Computed values

Formula & Method & Remark & Surface reaction energy ΔE, each adsorbate in its own cell [eV] \\
\hline
reaction CO* → C* + O* on Si-terminated tetragonal WSi2(112) & optB88-vdW//rev-vdW-DF2 & not checked against measurements; the surface itself rearranges & -0.78 \\